When substitutional Nb on the Si site in zinc-blende SiGe (an ordered alloy, charge -1, spin 1, about Td symmetry, nucleus: Ge with 3 Si at 2.38 Å and 1 Nb at 2.53 Å, 2.53 Å from the atom with the most spin, mean of 4 alike) is calculated with DD-PBE0 on HSE06 geometries (remark: the isotropic part lacks core polarization), the isotropic ⁷³Ge hyperfine constant is 13.4 MHz and the ⁷³Ge anisotropic hf coupling A_aniso (A∥ = A_iso + 2A_aniso) is 0.41 MHz.